RbScHBP2O9 in P-1
functional: DFT-r2SCAN
one-dimensional r.m.s. amplitude of vibration of rubidium atoms at 298 K: 0.118 Å
one-dimensional r.m.s. amplitude of vibration of scandium atoms at 298 K: 0.076 Å
one-dimensional r.m.s. amplitude of vibration of hydrogen atoms at 298 K: 0.209 Å
one-dimensional r.m.s. amplitude of vibration of boron atoms at 298 K: 0.083 Å
one-dimensional r.m.s. amplitude of vibration of phosphorus atoms at 298 K: 0.073 Å
one-dimensional r.m.s. amplitude of vibration of oxygen atoms at 298 K: 0.099 Å

calcium thulium sulfide CaTm2S4 in Pnma
functional: DFT-r2SCAN
one-dimensional r.m.s. amplitude of vibration of calcium atoms at 298 K: 0.097 Å
one-dimensional r.m.s. amplitude of vibration of thulium atoms at 298 K: 0.083 Å
one-dimensional r.m.s. amplitude of vibration of sulfur atoms at 298 K: 0.086 Å

BaCo2(PO4)2 in R-3
functional: r2SCAN+U
one-dimensional r.m.s. amplitude of vibration of barium atoms at 298 K: 0.097 Å
one-dimensional r.m.s. amplitude of vibration of cobalt atoms at 298 K: 0.077 Å
one-dimensional r.m.s. amplitude of vibration of phosphorus atoms at 298 K: 0.068 Å
one-dimensional r.m.s. amplitude of vibration of oxygen atoms at 298 K: 0.088 Å

silver manganese oxide AgMn3O8 in C2/m
functional: r2SCAN+U
one-dimensional r.m.s. amplitude of vibration of silver atoms at 298 K: 0.098 Å
one-dimensional r.m.s. amplitude of vibration of manganese atoms at 298 K: 0.075 Å
one-dimensional r.m.s. amplitude of vibration of oxygen atoms at 298 K: 0.105 Å

La4O4Se2S in Amm2
functional: DFT-r2SCAN
one-dimensional r.m.s. amplitude of vibration of lanthanum atoms at 298 K: 0.078 Å
one-dimensional r.m.s. amplitude of vibration of oxygen atoms at 298 K: 0.088 Å
one-dimensional r.m.s. amplitude of vibration of selenium atoms at 298 K: 0.110 Å
one-dimensional r.m.s. amplitude of vibration of sulfur atoms at 298 K: 0.111 Å

K5CuPoO2 in P4/mmm
functional: r2SCAN+rVV10
one-dimensional r.m.s. amplitude of vibration of potassium atoms at 298 K: 0.152 Å
one-dimensional r.m.s. amplitude of vibration of copper atoms at 298 K: 0.116 Å
one-dimensional r.m.s. amplitude of vibration of polonium atoms at 298 K: 0.134 Å
one-dimensional r.m.s. amplitude of vibration of oxygen atoms at 298 K: 0.130 Å

MnPS4 in C2/m
functional: r2SCAN+rVV10
one-dimensional r.m.s. amplitude of vibration of manganese atoms at 298 K: 0.077 Å
one-dimensional r.m.s. amplitude of vibration of phosphorus atoms at 298 K: 0.088 Å
one-dimensional r.m.s. amplitude of vibration of sulfur atoms at 298 K: 0.084 Å

clinopyroxene CaZnGe2O6
functional: DFT-r2SCAN
one-dimensional r.m.s. amplitude of vibration of calcium atoms at 298 K: 0.086 Å
one-dimensional r.m.s. amplitude of vibration of zinc atoms at 298 K: 0.081 Å
one-dimensional r.m.s. amplitude of vibration of germanium atoms at 298 K: 0.068 Å
one-dimensional r.m.s. amplitude of vibration of oxygen atoms at 298 K: 0.087 Å

C4H8Cl2NpO3 in C2/c
functional: r2SCAN+rVV10
one-dimensional r.m.s. amplitude of vibration of neptunium atoms at 298 K: 0.129 Å
one-dimensional r.m.s. amplitude of vibration of hydrogen atoms at 298 K: 0.263 Å
one-dimensional r.m.s. amplitude of vibration of carbon atoms at 298 K: 0.184 Å
one-dimensional r.m.s. amplitude of vibration of oxygen atoms at 298 K: 0.162 Å
one-dimensional r.m.s. amplitude of vibration of chlorine atoms at 298 K: 0.182 Å

yttrium ruthenium oxide Y6RuO12 in R-3
functional: DFT-r2SCAN
one-dimensional r.m.s. amplitude of vibration of yttrium atoms at 298 K: 0.069 Å
one-dimensional r.m.s. amplitude of vibration of ruthenium atoms at 298 K: 0.057 Å
one-dimensional r.m.s. amplitude of vibration of oxygen atoms at 298 K: 0.082 Å

CrPSeS3 in C2/m
functional: r2SCAN+rVV10
one-dimensional r.m.s. amplitude of vibration of chromium atoms at 298 K: 0.095 Å
one-dimensional r.m.s. amplitude of vibration of phosphorus atoms at 298 K: 0.096 Å
one-dimensional r.m.s. amplitude of vibration of selenium atoms at 298 K: 0.097 Å
one-dimensional r.m.s. amplitude of vibration of sulfur atoms at 298 K: 0.112 Å

Ba2ZrVO6 in I4/mmm
functional: r2SCAN+U
one-dimensional r.m.s. amplitude of vibration of barium atoms at 298 K: 0.073 Å
one-dimensional r.m.s. amplitude of vibration of zirconium atoms at 298 K: 0.057 Å
one-dimensional r.m.s. amplitude of vibration of vanadium atoms at 298 K: 0.060 Å
one-dimensional r.m.s. amplitude of vibration of oxygen atoms at 298 K: 0.080 Å

magnesium ruthenium oxide MgRuO4 in P21/c
functional: DFT-r2SCAN
one-dimensional r.m.s. amplitude of vibration of magnesium atoms at 298 K: 0.076 Å
one-dimensional r.m.s. amplitude of vibration of ruthenium atoms at 298 K: 0.066 Å
one-dimensional r.m.s. amplitude of vibration of oxygen atoms at 298 K: 0.076 Å

calcium hafnium tin nitride Ca2HfSnN4 in P2/m
functional: DFT-r2SCAN
one-dimensional r.m.s. amplitude of vibration of calcium atoms at 298 K: 0.067 Å
one-dimensional r.m.s. amplitude of vibration of hafnium atoms at 298 K: 0.062 Å
one-dimensional r.m.s. amplitude of vibration of tin atoms at 298 K: 0.060 Å
one-dimensional r.m.s. amplitude of vibration of nitrogen atoms at 298 K: 0.066 Å

CsHSeO4 in P21/c
functional: DFT-r2SCAN
one-dimensional r.m.s. amplitude of vibration of cesium atoms at 298 K: 0.166 Å
one-dimensional r.m.s. amplitude of vibration of hydrogen atoms at 298 K: 0.201 Å
one-dimensional r.m.s. amplitude of vibration of selenium atoms at 298 K: 0.144 Å
one-dimensional r.m.s. amplitude of vibration of oxygen atoms at 298 K: 0.199 Å

strontium vanadium sulfide Sr2VS4 in Pnn2
functional: r2SCAN+rVV10
one-dimensional r.m.s. amplitude of vibration of strontium atoms at 298 K: 0.141 Å
one-dimensional r.m.s. amplitude of vibration of vanadium atoms at 298 K: 0.102 Å
one-dimensional r.m.s. amplitude of vibration of sulfur atoms at 298 K: 0.123 Å

magnesium titanium nitride MgTiN2 in Pnma
functional: DFT-r2SCAN
one-dimensional r.m.s. amplitude of vibration of magnesium atoms at 298 K: 0.068 Å
one-dimensional r.m.s. amplitude of vibration of titanium atoms at 298 K: 0.061 Å
one-dimensional r.m.s. amplitude of vibration of nitrogen atoms at 298 K: 0.066 Å

CsCr(CO3)2 in R-3
functional: r2SCAN+U
one-dimensional r.m.s. amplitude of vibration of cesium atoms at 298 K: 0.132 Å
one-dimensional r.m.s. amplitude of vibration of chromium atoms at 298 K: 0.078 Å
one-dimensional r.m.s. amplitude of vibration of carbon atoms at 298 K: 0.084 Å
one-dimensional r.m.s. amplitude of vibration of oxygen atoms at 298 K: 0.101 Å

rubidium europium iodide RbEuI3 in Cmcm
functional: r2SCAN+rVV10
one-dimensional r.m.s. amplitude of vibration of rubidium atoms at 298 K: 0.194 Å
one-dimensional r.m.s. amplitude of vibration of europium atoms at 298 K: 0.150 Å
one-dimensional r.m.s. amplitude of vibration of iodine atoms at 298 K: 0.176 Å

Nd4N2Te3 in Pnma
functional: r2SCAN+rVV10
one-dimensional r.m.s. amplitude of vibration of neodymium atoms at 298 K: 0.092 Å
one-dimensional r.m.s. amplitude of vibration of nitrogen atoms at 298 K: 0.093 Å
one-dimensional r.m.s. amplitude of vibration of tellurium atoms at 298 K: 0.102 Å

kesterite Cu2ZnGeTe4
functional: r2SCAN+rVV10
one-dimensional r.m.s. amplitude of vibration of copper atoms at 298 K: 0.125 Å
one-dimensional r.m.s. amplitude of vibration of zinc atoms at 298 K: 0.122 Å
one-dimensional r.m.s. amplitude of vibration of germanium atoms at 298 K: 0.100 Å
one-dimensional r.m.s. amplitude of vibration of tellurium atoms at 298 K: 0.103 Å

Na2AgP2O7 in C2/c
functional: DFT-r2SCAN
one-dimensional r.m.s. amplitude of vibration of sodium atoms at 298 K: 0.118 Å
one-dimensional r.m.s. amplitude of vibration of silver atoms at 298 K: 0.111 Å
one-dimensional r.m.s. amplitude of vibration of phosphorus atoms at 298 K: 0.089 Å
one-dimensional r.m.s. amplitude of vibration of oxygen atoms at 298 K: 0.117 Å

Ba(N3)2 in P21/m
functional: DFT-r2SCAN
one-dimensional r.m.s. amplitude of vibration of barium atoms at 298 K: 0.114 Å
one-dimensional r.m.s. amplitude of vibration of nitrogen atoms at 298 K: 0.145 Å

Hf2Ni intermetallic in I4/mcm
functional: DFT-r2SCAN
one-dimensional r.m.s. amplitude of vibration of hafnium atoms at 298 K: 0.084 Å
one-dimensional r.m.s. amplitude of vibration of nickel atoms at 298 K: 0.086 Å